Calculated properties

Compound	Space group	System	Functional	Result
Hg4TeO7	F-43m	-	SevenNet-l3i5 (machine-learned potential)	lowest zone-centre optic mode frequency (negative when imaginary) -48.76 cm-1
HfSe2 (hafnium diselenide)	-	atomically thin sheet, isotropic in-plane strain of +4%	PBEsol	lowest zone-centre optic mode frequency (negative when imaginary) 93.59 cm-1
Ga3AsSb2	I-4m2	at the lattice parameters of In3AsSb2	PBE	lowest zone-centre optic mode frequency (negative when imaginary) 54.91 cm-1
Pb2V2O7 (lead pyrovanadate)	Fd-3m	-	PET-MAD-S 1.6 (machine-learned potential)	lowest zone-centre optic mode frequency (negative when imaginary) -337.5 cm-1
LiAuAgAl	F-43m	-	PET-OMat-S (machine-learned potential)	lowest zone-centre optic mode frequency (negative when imaginary) 113.7 cm-1
In3Au2AlSb6	C222	-	SevenNet-0 (machine-learned potential)	lowest zone-centre optic mode frequency (negative when imaginary) 29.07 cm-1
3C-silicon carbide	-	uniaxially strained by -1% along [001]	vdW-DF-cx	lowest zone-centre optic mode frequency (negative when imaginary) 803.0 cm-1
ordered Bi2S1.5Te1.5	-	atomically thin sheet	PBE	lowest zone-centre optic mode frequency (negative when imaginary) 30.07 cm-1
ReO3 (rhenium trioxide)	P6322	biaxial ε_∥ = +3%, (0001) plane	MACE-MPA-0 (machine-learned potential)	lowest zone-centre optic mode frequency (negative when imaginary) 154.7 cm-1
BeZn3S4	P3m1	-	PBEsol	lowest zone-centre optic mode frequency (negative when imaginary) 60.85 cm-1; average ε_∞ 5.827; long-wavelength index of refraction (isotropic average) 2.414; optical birefringence (extraordinary minus ordinary) 0.049
In2Zr4CN	P-3m1	-	PET-OMat-S (machine-learned potential)	lowest zone-centre optic mode frequency (negative when imaginary) 57.17 cm-1
MoNiSi	F-43m	-	MACE-MPA-0 (machine-learned potential)	lowest zone-centre optic mode frequency (negative when imaginary) 173.4 cm-1
4H diamond (carbon)	P63/mmc	-	PBEsol	lowest zone-centre optic mode frequency (negative when imaginary) 388.9 cm-1
HfZrSe4	I-4m2	at 4.5 GPa	MACE-MPA-0 (machine-learned potential)	lowest zone-centre optic mode frequency (negative when imaginary) 31.82 cm-1
ordered W0.5Mo0.5SSe	P-6m2	-	rev-vdW-DF2	lowest zone-centre optic mode frequency (negative when imaginary) 19.32 cm-1
GaAlP2	R3m	-	PBEsol	lowest zone-centre optic mode frequency (negative when imaginary) 89.93 cm-1